Computed values

When an O atom (bonded to 2 In, 1 Ga and 1 Zn at 1.89 to 2.37 Å) in amorphous InGaZnO4 (defect-free, quenched sample 7) is calculated with r²SCAN with semicore states (remark: such values missed their lab check; a learned potential made the glass), the ¹⁷O quadrupolar coupling constant C_Q is -2.62 MHz.

When an O atom (bonded to 3 Ga; 3.83 Å from the defect) at interstitial H (charge -1; as a hydroxyl; nearest metals Zn at 2.4 Å, Ga at 2.4 Å, Zn at 2.4 Å, Zn at 2.7 Å and Zn at 2.7 Å) in amorphous Ga-Zn-O with Ga:Zn = 1:2 is calculated with LAK on r²SCAN geometries (remark: such values missed their lab check; a learned potential made the glass; metals trap two of the electrons, and in HSE06 such forms are almost never as stable as charge +1), the ¹⁷O quadrupolar coupling constant C_Q is 5.84 MHz.

We ran r²SCAN with semicore states on an O atom (bonded to 1 Ga and 4 Zn at 1.84 to 2.49 Å) in amorphous multicomponent oxide with In, Ga and Zn cations in a mole ratio of 1:3:6 (defect-free, quenched sample 2) (remark: such values missed their lab check; a learned potential made the glass; the sign means little, as η is near 1) and found that its ¹⁷O quadrupolar coupling constant C_Q is 2.67 MHz.

When an O atom (bonded to 1 In, 1 Ga and 2 Zn; 3.90 Å from the defect) at interstitial H (charge +1; as a hydroxyl; nearest metals Zn at 2.4 Å, Zn at 2.6 Å, Zn at 2.9 Å, In at 2.9 Å and In at 3.4 Å) in amorphous In-Ga-Zn oxide (In:Ga:Zn = 1:1:2) is calculated with HSE06 on r²SCAN geometries (remark: such values missed their lab check; a learned potential made the glass), the ¹⁷O quadrupolar coupling constant C_Q is 2.88 MHz.

When an O atom (bonded to 3 Ga at 1.82 to 2.03 Å) in amorphous multicomponent oxide with In, Ga and Zn cations in a mole ratio of 1:3:2 (defect-free, quenched sample 7) is calculated with r2SCAN (remark: such values missed their lab check; a learned potential made the glass), the ¹⁷O quadrupolar coupling constant C_Q is 5.50 MHz and the η (EFG) is 0.46.

When an O atom (bonded to 3 In; 3.09 Å from the defect) at an O vacancy holding two H (charge +2; as one H on metal and a hydroxyl; the missing O was bonded to 2 In and 2 Zn; nearest metals In at 2.2 Å, In at 2.6 Å, Zn at 2.7 Å, Zn at 3.0 Å and In at 3.8 Å) in amorphous In-Ga-Zn oxide (In:Ga:Zn = 2:1:2) is calculated with r2SCAN (remark: such values missed their lab check; a learned potential made the glass; the structure isn't a minimum in HSE06; the sign means little, as η is near 1), the ¹⁷O quadrupolar coupling constant C_Q is 4.15 MHz and the η (EFG) is 0.98.

When an O atom (neighbours Zn at 1.90 Å (which has 4 O), Zn at 1.93 Å (4 O), In at 2.08 Å (5 O); 2.77 Å from the defect) at an O vacancy holding two H (charge 0; as two H on metals; the missing O was bonded to 1 In and 3 Zn; nearest metals Zn at 1.9 Å, Zn at 2.1 Å, Zn at 2.2 Å, In at 2.3 Å and Zn at 3.0 Å) in amorphous In-Zn-O with In:Zn = 1:3 is calculated with LAK on r²SCAN geometries (remark: such values missed their lab check; a learned potential made the glass), the ¹⁷O quadrupolar coupling constant C_Q is 4.71 MHz and the η (EFG) is 0.54.

When an O atom (bonded to 3 In; 2.97 Å from the defect) at an O vacancy (charge +2; the missing O was bonded to 2 In, 1 Ga and 1 Zn; nearest metals Zn at 2.1 Å, In at 2.5 Å, In at 2.5 Å, Ga at 2.7 Å and In at 3.5 Å) in amorphous multicomponent oxide with In, Ga and Zn cations in a mole ratio of 3:1:1 is calculated with LAK on r²SCAN geometries (remark: such values missed their lab check; a learned potential made the glass; includes a lasting rearrangement of the glass), the ¹⁷O quadrupolar coupling constant C_Q is 4.35 MHz.

When an O atom (bonded to 4 Ga at 1.90 to 2.01 Å) in Ga₂O₃ in the amorphous state (defect-free, quenched sample 2) is calculated with r²SCAN with semicore states (remark: such values missed their lab check; a learned potential made the glass), the ¹⁷O quadrupolar coupling constant C_Q is -0.74 MHz.

We ran r2SCAN on an O atom (bonded to 5 Zn; 3.94 Å from the defect) at interstitial H (charge -1; as a hydroxyl; nearest metals Ga at 2.4 Å, Zn at 2.5 Å, Zn at 2.5 Å, Zn at 2.6 Å and Zn at 3.0 Å) in amorphous Ga-Zn oxide (Ga:Zn = 1:5) (remark: such values missed their lab check; a learned potential made the glass; it may ionize in a larger cell; metals trap two of the electrons, and in HSE06 such forms are almost never as stable as charge +1; includes a lasting rearrangement of the glass) and found that its ¹⁷O quadrupolar coupling constant C_Q is 1.68 MHz and its η (EFG) is 0.67.

We ran HSE06 on r²SCAN geometries on an O atom (bonded to 3 Ga; 3.72 Å from the defect) at interstitial H (charge -1; as a hydroxyl; nearest metals Ga at 2.4 Å, Ga at 2.6 Å, Ga at 2.6 Å, Ga at 2.8 Å and Zn at 2.8 Å) in amorphous Ga-Zn oxide (Ga:Zn = 5:1) (remark: such values missed their lab check; a learned potential made the glass; it may ionize in a larger cell; metals trap two of the electrons, and in HSE06 such forms are almost never as stable as charge +1; includes a lasting rearrangement of the glass; the sign means little, as η is near 1) and found that its ¹⁷O quadrupolar coupling constant C_Q is 4.59 MHz.

We ran HSE06 on r²SCAN geometries on an O atom (bonded to 4 In at 2.09 to 2.30 Å) in amorphous In-Ga-Zn oxide (In:Ga:Zn = 10:1:1) (defect-free, quenched sample 3) (remark: such values missed their lab check; a learned potential made the glass) and found that its ¹⁷O quadrupolar coupling constant C_Q is -2.99 MHz.

When an O atom (bonded to 3 In at 2.06 to 2.17 Å) in amorphous In-Ga-Zn oxide (In:Ga:Zn = 4:1:1) (defect-free, quenched sample 2) is calculated with HSE06 on r²SCAN geometries (remark: such values missed their lab check; a learned potential made the glass), the ¹⁷O quadrupolar coupling constant C_Q is 5.08 MHz.

When an O atom (bonded to 3 In and 1 Zn; 3.63 Å from the defect) at an O vacancy holding one H (charge -1; as H on metal; the missing O was bonded to 1 In, 1 Ga and 2 Zn; nearest metals In at 1.4 Å, In at 2.1 Å, In at 2.1 Å, Zn at 3.0 Å and Ga at 3.4 Å) in amorphous In-Ga-Zn oxide (In:Ga:Zn = 4:2:3) is calculated with HSE06 on r²SCAN geometries (remark: such values missed their lab check; a learned potential made the glass; metals trap two of the electrons, and in HSE06 such forms are almost never as stable as charge +1), the ¹⁷O quadrupolar coupling constant C_Q is -2.57 MHz.

We ran LAK on r²SCAN geometries on an O atom (bonded to 1 Ga and 2 Zn; 2.41 Å from the defect) at interstitial H (charge -1; as a hydroxyl; nearest metals Zn at 2.3 Å, Ga at 2.3 Å, Ga at 2.5 Å, Ga at 3.2 Å and Zn at 3.3 Å) in amorphous Ga-Zn-O with Ga:Zn = 1:1 (remark: such values missed their lab check; a learned potential made the glass; it may ionize in a larger cell; metals trap two of the electrons, and in HSE06 such forms are almost never as stable as charge +1; includes a lasting rearrangement of the glass) and found that its ¹⁷O quadrupolar coupling constant C_Q is 5.56 MHz.

We ran HSE06 on r²SCAN geometries on an O atom (bonded to 4 In; 3.39 Å from the defect) at an O vacancy (charge 0; the missing O was bonded to 3 In and 1 Ga; nearest metals In at 1.9 Å, In at 2.2 Å, In at 2.5 Å, Ga at 3.1 Å and Ga at 3.5 Å) in amorphous In-Ga-O with In:Ga = 3:1 (remark: such values missed their lab check; a learned potential made the glass; it may ionize in a larger cell; includes a lasting rearrangement of the glass) and found that its ¹⁷O quadrupolar coupling constant C_Q is -2.17 MHz.

When an O atom (bonded to 4 In; 3.04 Å from the defect) at interstitial H (charge +1; as a hydroxyl; nearest metals Ga at 2.5 Å, Ga at 2.5 Å, In at 2.6 Å, Ga at 2.7 Å and In at 3.1 Å) in amorphous In-Ga-Zn oxide (In:Ga:Zn = 2:2:1) is calculated with r2SCAN (remark: such values missed their lab check; a learned potential made the glass), the ¹⁷O quadrupolar coupling constant C_Q is -1.92 MHz and the η (EFG) is 0.24.

We ran LAK on r²SCAN geometries on an O atom (bonded to 3 Ga; 3.54 Å from the defect) at an O vacancy (charge +2; the missing O was bonded to 1 In, 1 Ga and 1 Zn; nearest metals In at 2.8 Å, Zn at 2.9 Å, Ga at 3.1 Å, In at 3.3 Å and Ga at 3.5 Å) in amorphous multicomponent oxide with In, Ga and Zn cations in a mole ratio of 2:3:1 (remark: such values missed their lab check; a learned potential made the glass; includes a lasting rearrangement of the glass) and found that its ¹⁷O quadrupolar coupling constant C_Q is 5.20 MHz.

We ran r2SCAN on an O atom (bonded to 1 In and 3 Zn; 2.64 Å from the defect) (the lower in coupling of 2 such) at an O vacancy holding one H (charge -1; as H on metal; the missing O was bonded to 2 In and 2 Zn; nearest metals Zn at 1.9 Å, Zn at 2.0 Å, In at 2.2 Å, In at 2.4 Å and Zn at 3.3 Å) in amorphous In-Zn-O with In:Zn = 1:2 (remark: such values missed their lab check; a learned potential made the glass; it may ionize in a larger cell; metals trap two of the electrons, and in HSE06 such forms are almost never as stable as charge +1) and found that its ¹⁷O quadrupolar coupling constant C_Q is 2.44 MHz and its η (EFG) is 0.33.

When an O atom (bonded to 1 Ga and 3 Zn; 3.35 Å from the defect) at an O vacancy holding one H (charge -1; as H on metal; the missing O was bonded to 2 In and 2 Zn; nearest metals Zn at 2.0 Å, Zn at 2.1 Å, In at 2.1 Å, In at 2.3 Å and In at 3.7 Å) in amorphous multicomponent oxide with In, Ga and Zn cations in a mole ratio of 5:1:6 is calculated with HSE06 on r²SCAN geometries (remark: such values missed their lab check; a learned potential made the glass; metals trap two of the electrons, and in HSE06 such forms are almost never as stable as charge +1; includes a lasting rearrangement of the glass), the ¹⁷O quadrupolar coupling constant C_Q is -2.45 MHz.

When an O atom (bonded to 1 In, 1 Ga and 1 Zn at 1.83 to 2.25 Å) in amorphous In-Ga-Zn oxide (In:Ga:Zn = 3:1:2) (defect-free, quenched sample 6) is calculated with LAK on r²SCAN geometries (remark: such values missed their lab check; a learned potential made the glass), the ¹⁷O quadrupolar coupling constant C_Q is 4.92 MHz.

We ran r2SCAN on an O atom (bonded to 2 In, 1 Ga and 1 Zn; 3.07 Å from the defect) at interstitial H (charge -1; as a hydroxyl; nearest metals Ga at 2.5 Å, Zn at 2.7 Å, In at 2.8 Å, Ga at 3.4 Å and Zn at 3.6 Å) in amorphous multicomponent oxide with In, Ga and Zn cations in a mole ratio of 1:1:4 (remark: such values missed their lab check; a learned potential made the glass; metals trap two of the electrons, and in HSE06 such forms are almost never as stable as charge +1; includes a lasting rearrangement of the glass; the sign means little, as η is near 1) and found that its ¹⁷O quadrupolar coupling constant C_Q is 3.28 MHz and its η (EFG) is 0.92.

When an O atom (bonded to 1 Ga and 3 Zn; 3.64 Å from the defect) at an O vacancy (charge +2; the missing O was bonded to 2 Ga and 2 Zn; nearest metals Ga at 1.8 Å, Zn at 2.3 Å, Zn at 2.6 Å, Ga at 2.6 Å and Zn at 3.0 Å) in amorphous Ga-Zn oxide (Ga:Zn = 2:1) is calculated with HSE06 on r²SCAN geometries (remark: such values missed their lab check; a learned potential made the glass; includes a lasting rearrangement of the glass), the ¹⁷O quadrupolar coupling constant C_Q is 4.35 MHz.

We ran r2SCAN on an O atom (bonded to 2 In and 2 Ga at 1.92 to 2.29 Å) in amorphous multicomponent oxide with In, Ga and Zn cations in a mole ratio of 2:1:1 (defect-free, quenched sample 7) (remark: such values missed their lab check; a learned potential made the glass) and found that its ¹⁷O quadrupolar coupling constant C_Q is 2.08 MHz and its η (EFG) is 0.77.

We ran LAK on r²SCAN geometries on an O atom (bonded to 4 Zn; 3.87 Å from the defect) at interstitial H (charge +1; as a hydroxyl; nearest metals Zn at 2.4 Å, Zn at 2.4 Å, Zn at 2.4 Å, Zn at 2.5 Å and Zn at 2.5 Å) in amorphous In-Zn oxide (In:Zn = 1:5) (remark: such values missed their lab check; a learned potential made the glass) and found that its ¹⁷O quadrupolar coupling constant C_Q is 2.57 MHz.

When an O atom (bonded to 2 In, 1 Ga and 1 Zn at 1.87 to 2.27 Å) in amorphous multicomponent oxide with In, Ga and Zn cations in a mole ratio of 3:2:1 (defect-free, quenched sample 2) is calculated with HSE06 on r²SCAN geometries (remark: such values missed their lab check; a learned potential made the glass), the ¹⁷O quadrupolar coupling constant C_Q is -1.67 MHz.

We ran HSE06 on r²SCAN geometries on an O atom (bonded to 3 In and 1 Zn; 3.77 Å from the defect) at an O vacancy holding one H (charge -1; as H on metal; the missing O was bonded to 1 Ga and 2 Zn; nearest metals In at 1.6 Å, In at 1.8 Å, Zn at 1.9 Å, Zn at 3.5 Å and In at 3.6 Å) in amorphous multicomponent oxide with In, Ga and Zn cations in a mole ratio of 5:1:3 (remark: such values missed their lab check; a learned potential made the glass; it may ionize in a larger cell; metals trap two of the electrons, and in HSE06 such forms are almost never as stable as charge +1) and found that its ¹⁷O quadrupolar coupling constant C_Q is 1.28 MHz.